Computed values

r2SCAN+rVV10 predicts that the band of the O-H stretch of weakly hydrogen-bonded OH bonded to Si (one mode per cell) at the reacting site before the step Al-O-H* + Hf(NMe2)4 → Al-O-Hf(NMe2)3* + HNMe2 (earlier: AlMe3 monomer binds at O-H and loses Me as CH4, then H2O replaces the grafted group's Me with OH, releasing CH4 (twice)) on hydroxylated α-cristobalite SiO₂(101) (single silanols, 4.9 OH/nm²) (cell area 1.6 nm²) has a mean length of the bonds involved in the stretch of 0.964 Å, a Cartesian interatomic force constant along the bond of 48.9 eV/Å² and a H···O hydrogen-bond length of 2.52 Å.